| crystal | symmetry | system | observed | theory | remark | result |
|---|---|---|---|---|---|---|
| amorphous In-Ga-Zn-O (In:Ga:Zn = 1:2:1) | - | In atom (bonded to 5 O and 1 H; to 5 O without the defect; 1.84 Å from the defect) at an O vacancy holding one H (charge +1; as H on metal; the missing O was bonded to 1 In and 2 Ga; nearest metals Ga at 1.8 Å, In at 1.9 Å, Ga at 2.2 Å, Ga at 3.6 Å and Ga at 3.7 Å) | - | LAK on r2SCAN geometries | such values missed their lab check, which had only other elements; a learned potential made the glass; includes a lasting rearrangement of the glass | quadrupole coupling C_Q of ¹¹⁵In -207 MHz |
| an isolated pair of neutral Ga and Se atoms | - | lowest electronic state found | - | scalar-relativistic r2SCAN | - | highest occupied orbital energy (0.6 Å apart) -2.12 eV; highest occupied orbital energy (0.7 Å apart) -2.26 eV; highest occupied orbital energy (0.8 Å apart) -2.35 eV; highest occupied orbital energy (0.9 Å apart) -2.77 eV; highest occupied orbital energy (1 Å apart) -3.28 eV; highest occupied orbital energy (1.1 Å apart) -3.80 eV |
| Si-O bond breaking by H2O in the water-solvated Si(OH)3-OSiH3 cluster model of SiO2 | - | 1 further explicit water, in pure water, an alternative to the lowest path found, associative path | - | ωB97M-V/SMD//B3LYP-D4 | this method missed its lab check | Gibbs energy barrier at 25 °C (largest rise from the reactants or any minimum reached first) 116.6 kJ/mol |
| BuPO3H2 adsorbed on Si(100)-(2×1), with one OH and one H on each dimer, and every OH on the same side of the row | - | molecularly adsorbed at 0.42 per nm² | - | r2SCAN+rVV10 | - | net Bader charge on the adsorbate -0.01 e; vacuum level shift on adsorption -0.03 eV |
| the Σ59 (553)[1-10] symmetric tilt grain boundary in diamond-cubic Ge | - | - | - | hybrid DFT (HSE06) | not checked against measurements; may depend on the cell's size | work of separation 2.10 J/m² |
| shorted MIM capacitor with a wurtzite Al0.67Sc0.33N(0001) dielectric and Pt(111) electrodes | - | 8 cation planes thick, ordered alloy with zigzag chains of the rarer cation, fcc Pt strained to fit the film, abrupt single-domain model, with 1/3 N removed and 1/3 O added for each outermost cation at its top interface, polarized toward the top interface | - | r2SCAN+rVV10 | not checked against measurements; includes any change in the interface's reconstruction | energy change from the stoichiometric interface (relative to N2 and O2 at 0 K, uncorrected) -3.61 eV per N replaced |
| Si vacancy on the Si/Ta-terminated (110) surface of CuAl2-type Ta2Si | - | bulk-terminated, minimum-surface-energy termination | - | PBEsol + transition-state theory with r2SCAN vibrations | the same calculation in r2SCAN missed its lab check on pure metals' adatoms; its lowest form is Ta vacancy plus Ta on Si's site; this ideal face wouldn't be stable in equilibrium | log10 of the defect's own diffusion coefficient in cm²/s at 300 °C (along [001]) -9.8; log10 of the surface mass-transport diffusivity δD in cm³/s at 100 °C (along [001], stoichiometric crystal) -38.8; log10 of the surface mass-transport diffusivity δD in cm³/s at 300 °C (along [001], stoichiometric crystal) -28.7; log10 of the surface mass-transport diffusivity δD in cm³/s at 400 °C (along [001], stoichiometric crystal) -25.9 |
| AlH3(N(CH3)3) on Ru(0001) | - | - | - | rev-vdW-DF2 | - | shortest bond from adsorbate Al to surface Ru 2.44 Å; shortest bond from adsorbate H to surface Ru 1.71 Å; Al-N bond length within the adsorbate 2.00 Å; C-N bond length within the adsorbate 1.49 Å; longest Al-H bond length within the adsorbate 1.87 Å |
| 180° domain wall on the (100) plane of Pca2_1 HfO2 | - | with the tetragonal pattern reversed and the polar layers in register, strained across the polar axis by +1.5% along a and 0% along b | - | HSE06 on r2SCAN+rVV10 geometries | not checked against measurements | wall energy 353.2 mJ/m²; barrier for the whole wall to move one step (with oxygen crossing the cation plane) 28.0 mJ/m² |
| amorphous In-Ga-Zn oxide (In:Ga:Zn = 1:1:4) | - | Zn atom (bonded to 4 O at 1.94 to 2.15 Å), defect-free, quenched sample 4 | - | r2SCAN with semicore states | such values missed their lab check; a learned potential made the glass; the sign means little, as η is near 1 | quadrupole coupling C_Q of ⁶⁷Zn -24.3 MHz |
| hydroxyl-terminated α-Al2O3(0001) (15.3 μ-OH/nm²) | - | band of the umbrella of CH3 bonded to N (2 modes per cell) at the reacting site after the step O-H* + SiMe2(NMe2)2 → O-SiMe2(NMe2)* + HNMe2, cell area 1.4 nm² | - | r2SCAN+rVV10 | such values missed their lab check in r2SCAN+rVV10; the product may have lower forms | harmonic wavenumber of the band's lowest mode 1426 cm-1; harmonic wavenumber of the band's highest mode 1452 cm-1 |
| H2_i molecule in a-In-Ga-Zn-O at an In:Ga:Zn atomic ratio of 3:1:1 | - | mean over sites beside voids | - | DD-PBE0 + transition-state theory with r2SCAN prefactors | a learned potential made the glass; not checked against measurements | log10 of the lowest-barrier hop's rate per second (charge 0, from H2 to one H on metal and a hydroxyl, at 100 °C) 5.5; log10 of the lowest-barrier hop's rate per second (charge 0, from H2 to one H on metal and a hydroxyl, at 250 °C) 7.4; log10 of the lowest-barrier hop's rate per second (charge 0, from H2 to one H on metal and a hydroxyl, at 400 °C) 8.4 |
| gaseous MnI(CO)3 | - | name: tricarbonyliodomanganese | - | PBE0-D3(BJ)//ωB97X-D3(BJ) | not checked against measurements; probably a little low, as the bonds to iodine come out too short | anion vertical detachment energy 2.55 eV |
| isolated neutral Mg–Ni diatomic system | - | lowest-energy electronic solution found, vs. two non-interacting atoms | - | scalar-relativistic LDA | not checked against measurements | interaction energy (0.15 Å apart) 11270.4 eV; interaction energy (0.2 Å apart) 6437.5 eV; interaction energy (0.25 Å apart) 4101.3 eV; interaction energy (0.3 Å apart) 2698.5 eV; interaction energy (0.35 Å apart) 1811.7 eV; interaction energy (0.4 Å apart) 1255.6 eV |
| epsilon-ZrH2 | - | - | a = 3.519 Å (tetragonal, 298 K, body-centred tetragonal cell) | RPBE | - | lattice constant a 3.551 Å; lattice constant c 4.454 Å |
| TiO2(001) (anatase, hydroxylated, terminal OH at 4.7 nm⁻²) | - | Si atom (in C3H9Si; bonded to 3 C, and to O of the surface) of the adsorbed product of the step O-H* + SiMe3(NMe2) → O-SiMe3* + HNMe2, 0.78 nm⁻² coverage | - | r2SCAN on r2SCAN+rVV10 geometries | the real surface's full reconstruction is left out; the product may have lower forms | Bader charge of Si (ground state) 2.90 e; Bader charge of Si (with the core hole, counting its charge) 2.18 e; adsorbate's gain of Bader electrons with the core hole (which overstates the charge transfer) 0.22 |
| amorphous In-Ga-Zn-O (In:Ga:Zn = 4:1:1) | - | Zn atom (bonded to 4 O; to 3 O without the defect; 3.58 Å from the defect) at interstitial H (charge -1; as H on metal; nearest metals In at 1.8 Å, In at 1.9 Å, Zn at 3.1 Å, In at 3.3 Å and Ga at 3.3 Å) | - | DFT (r2SCAN) | not checked against measurements; a learned potential made the glass; usually not the lowest form at this charge; without the cell's charged background, about 0.2 eV higher per unit of positive charge; with the core hole its sign may differ | initial-state Zn 1s binding-energy shift (relative to its element's mean in the defect-free film) -0.63 eV; initial-state Zn 1s binding-energy shift (relative to the same atom without the defect) -1.36 eV |
| an isolated pair of neutral F and Cd atoms | - | lowest electronic state found, spin-unrestricted | - | scalar-relativistic r2SCAN | - | expectation value of S² (0.5 Å apart) 0.76; expectation value of S² (0.6 Å apart) 0.75; expectation value of S² (0.7 Å apart) 0.76; expectation value of S² (0.8 Å apart) 0.76; expectation value of S² (0.9 Å apart) 0.76; expectation value of S² (1 Å apart) 0.75 |
| electron-attachment-induced dissociation of gaseous BiS into S⁻ and a neutral bismuth atom | - | - | - | B2GP-PLYP-D3(BJ)//ωB97X-D3(BJ) | not checked against measurements | thermochemical threshold energy at 0 K 1.26 eV |
| amorphous Ga-Zn oxide (Ga:Zn = 1:5) | - | H atom (neighbours Ga at 1.61 Å (which has 3 O), Zn at 1.96 Å (4 O); nearest O at 2.46 and 2.60 Å) at interstitial H (charge -1; as H on metal; nearest metals Ga at 1.6 Å, Zn at 2.0 Å, Zn at 2.8 Å, Zn at 2.9 Å and Zn at 3.1 Å) | - | HSE06 on r2SCAN geometries | such values missed their lab check, which had only other elements; a learned potential made the glass; usually not the lowest form at this charge; includes a lasting rearrangement of the glass | quadrupole coupling C_Q of ²H 0.076 MHz; field-gradient asymmetry η 0.08 |
| HfO2:Ca (Pca2₁, 3.12% cation-site substitution, 1.56% of O sites vacant for charge balance) | - | +3% biaxially strained (111) film, disorder represented by a single Hf31CaO63 SQS, concerted polarization flip, polar and spacer layers exchanging roles | - | DFT (r2SCAN) | the same calculation in r2SCAN+rVV10 missed its lab check; another path to the same state is lower; real films switch at far lower fields | intrinsic coercive field from the path's steepest slope (forward) 8.2 MV/cm; intrinsic coercive field from the path's steepest slope (backward) 7.0 MV/cm |
| a free-standing (100) film of 6 cation layers cut from polar orthorhombic (Pca21) ZrO2 | - | polar axis c, with 1 HF taken up on each face per 26 Å² cell | - | r2SCAN+rVV10 | not checked against measurements | mean bond length of OH bound to 2 cations (at the surface) 2.17 Å; mean Bader charge of OH bound to 2 cations (at the surface) -0.69 e |
| the reaction H2O* + Cl* → HCl* + OH* on Si-terminated TaSi2(10-12) | - | - | - | r2SCAN+rVV10//rev-vdW-DF2 | not checked against measurements | reaction energy (each species adsorbed separately) 0.48 eV |
| amorphous In-Ga-Zn oxide (In:Ga:Zn = 2:1:2) | - | O atom (bonded to 3 In; to 3 In and 1 Zn without the defect; 3.50 Å from the defect) at interstitial H (charge -1; as a hydroxyl; nearest metals Zn at 2.3 Å, Zn at 2.4 Å, In at 2.5 Å, In at 2.7 Å and In at 3.3 Å) | - | LAK on r2SCAN geometries | such values missed their lab check; a learned potential made the glass; metals trap two of the electrons, and in HSE06 such forms are almost never as stable as charge +1; includes a lasting rearrangement of the glass | quadrupole coupling C_Q of ¹⁷O 4.36 MHz |
| beta-Si3N4 | P63/m | O migration by the vacancy mechanism, path: the lowest for long-range travel along one line, on N's site, paired with a vacancy of N, charge +2 | - | DD-r2SCAN | the pair may not be bound; not checked against measurements | migration barrier 5.14 eV |
| polar orthorhombic (Pca21) HfO2 with La on 3.12% of the cation sites, Sc on 3.12% of the cation sites and compensating vacancies on 1.56% of the O sites | - | stress-free, one quasi-random Hf30LaScO63 cell, single domain, axis 1 the long one and 3 along the polarization as counted from fluorite | - | hybrid DFT (HSE06) | not checked against measurements | elastic constant C11 360 GPa; elastic constant C22 393 GPa; elastic constant C33 394 GPa; elastic constant C23 124 GPa; elastic constant C13 103 GPa; elastic constant C12 135 GPa |
| amorphous In-Ga-Zn-O (In:Ga:Zn = 2:2:1) | - | In atom (bonded to 6 O at 2.05 to 2.36 Å), no defects, quench #4 | - | DFT (r2SCAN) | such values missed their lab check, which had only other elements; a learned potential made the glass | quadrupole coupling C_Q of ¹¹⁵In 77 MHz; field-gradient asymmetry η 0.22 |
| zinc-blende GaAs | F-43m | N on As's site, charge 0, Td symmetry, local vibrational mode: the only one, 3-fold degenerate | - | PBEsol at r2SCAN's lattice | - | harmonic wavenumber (64-site cell, one k-point) 440 cm-1 |
| dissociative attachment process e + SiH3Cl → Cl + SiH3⁻ in the gas phase | - | - | - | ωB97M-V//ωB97X-D3(BJ) | not checked against measurements | thermochemical threshold energy at 0 K 3.25 eV |
| wurtzite GaN | - | Cu-on-Ga substitution, charge 0, spin 1, about Cs symmetry, nucleus: N with 3 Ga at 1.91 to 1.95 Å and 1 Cu at 1.96 Å, 1.96 Å from the atom with the most spin, mean of 2 alike | - | hybrid DFT (HSE06) | - | principal ¹⁴N hyperfine value (smallest in size) 1.87 MHz; principal ¹⁴N hyperfine value (middle in size) 4.12 MHz; principal ¹⁴N hyperfine value (largest in size) 11.8 MHz; core-polarization part of the isotropic ¹⁴N hyperfine coupling -3.95 MHz |
| Ta2O5 (amorphous) | - | reaction Ta-O + H2 → Ta-H + H-O of one molecule with one Ta-O bond, at the transition state for one representative 2.05 Å Ta–O bond, attacked Ta coordinated by 6 O, leaving O by 3 Ta at 108° and 124° to that bond | - | r2SCAN+rVV10 | a learned potential made the glass; reducing the cations instead may be far more favourable; the attacked bond doesn't fully break; a higher saddle may lie on the way | distance from the attacked Ta to the leaving O 2.39 Å; distance from the attacked Ta to the molecule's attacking H 1.95 Å; distance from the molecule's attacking H to the transferred H 1.07 Å; distance from the leaving O to the transferred H 1.13 Å |
| Ir | Fm-3m, cubic | interstitial I diffusion, I kicks out Ir and occupies its site, highest TS for 3D diffusion, CN(I) = 4 Ir, matrix Ir off-site | - | DFT (r2SCAN) | - | shortest I-Ir distance 2.24 Å; distance of I from the nearest ideal Ir site (a vacated one) 1.33 Å; length of I's hop 1.29 Å |